DFT results

crystal	space group	system	functional	remark	specific surface energy [J/m²]
CaZnPb(11-20)	P6<sub>3</sub>mc, no. 186	-	r2SCAN	-	0.82
CsLa<sub>2</sub>CuSe<sub>4</sub>(130)	Cmcm, no. 63	-	r²SCAN+rVV10	-	0.48
CoSbS(210)	P2<sub>1</sub>3, no. 198	ISPIN = 1	r2SCAN	-	1.02
LaCuOS(100)	P4/nmm, no. 129	-	r2SCAN	-	0.83
Mn<sub>3</sub>Co<sub>4</sub>Si(11-20)	R-3m, no. 166	-	r2SCAN	-	2.44
MgRu<sub>2</sub>O<sub>6</sub>(210)	P4<sub>2</sub>/mnm, no. 136	-	r2SCAN	-	1.31
BaLaZnTe<sub>3</sub>(012)	Pnma, no. 62	-	r²SCAN+rVV10	perhaps lowered by a distortion	0.51
LaIn<sub>7</sub>Se<sub>20</sub>(10-1)	Cm, no. 8	-	r²SCAN+rVV10	perhaps lowered by a distortion	0.22
TmPdGa<sub>5</sub>(102)	P4/mmm, no. 123	-	r2SCAN	-	0.98
Cu<sub>2</sub>ZnSiTe<sub>2</sub>S<sub>2</sub>(001)	C2, no. 5	-	r2SCAN	-	0.49
beta-NaFeO2-type MgSiN<sub>2</sub>(110)	-	-	r2SCAN	may be polar	2.43
Sr2GaSbO6	I4/m	(211) surface	r2SCAN	may be polar	1.43
ZrPdGa<sub>2</sub>(103)	Pnma, no. 62	-	r2SCAN	-	1.67
CaYAlO4	Cmcm	(001) surface	r2SCAN	may be polar	3.09
Ta<sub>4</sub>W(110)	I4/m, no. 87	-	PBEsol	-	2.91
PbBiO(AsO<sub>4</sub>)	C2/m, no. 12	(310)-oriented surface	r2SCAN	-	0.45
Ta<sub>2</sub>W<sub>3</sub>(110)	I4/mmm, no. 139	-	r2SCAN	-	3.18
B2 ScRu(111)	-	-	r2SCAN	-	2.15
full-Heusler Co<sub>2</sub>VGa(211)	-	-	r2SCAN	-	2.79
ordered Cd<sub>0.2</sub>Zn<sub>0.8</sub>Te<sub>0.8</sub>S<sub>0.2</sub>(110)	Imm2, no. 44	-	r²SCAN+rVV10	-	0.62
UCCl(001)	C2/m, no. 12	-	r²SCAN+rVV10	-	0.13
TmWC<sub>2</sub>(001)	Pnma, no. 62	-	r2SCAN	-	2.14
MnCuGa(11-20)	P6<sub>3</sub>/mmc, no. 194	-	r2SCAN	-	1.51
ε-Ag<sub>3</sub>Sn(100)	Pmmn, no. 59	-	r2SCAN	-	0.71
Y<sub>2</sub>Co<sub>15</sub>Ga<sub>2</sub>(10-10)	R-3m, no. 166	-	r2SCAN	-	2.02
Zr<sub>4</sub>CoAg(110)	P4/mmm, no. 123	-	r2SCAN	-	1.79
Sc3Tc	P63/mmc	(11-21) surface	r²SCAN+rVV10	-	1.39
Li2PbGeS4	I-42m	(100) surface	r2SCAN	-	0.45
Ge3As2Te6	R-3m	(0001) surface	r²SCAN+rVV10	-	0.16
NbCoRu	Imma	(112) surface	r2SCAN	-	2.56
LiZrCu<sub>4</sub>(211)	F-43m, no. 216	-	r2SCAN	-	1.62
Sc<sub>2</sub>TiIr<sub>5</sub>B<sub>2</sub>(311)	P4/mbm, no. 127	different surface termination	r2SCAN	-	2.36